Task: estimate the DD-PBE0 on HSE06 geometries result for the scandium-aluminum pair (Sc_Hf–Al_Hf) in baddeleyite-type hafnia (charge -1, spin 1/2, about C1 symmetry, nucleus: Sc with 7 O at 2.04 to 2.76 Å, part of the defect, 2.76 Å from the atom with the most spin) (remark: transition-metal guests' couplings missed their lab check; this charge is never the stable one).
Answer: isotropic ⁴⁵Sc hyperfine coupling constant A_iso 2.61 MHz and ⁴⁵Sc dipolar hyperfine coupling constant T (A∥ = a_iso + 2T) 2.06 MHz